First-principles data

rhombohedral BrOU (R-3m) by r2SCAN+rVV10 => size of the spin moment per uranium atom with spin-orbit interaction included 2.01 Bohr magnetons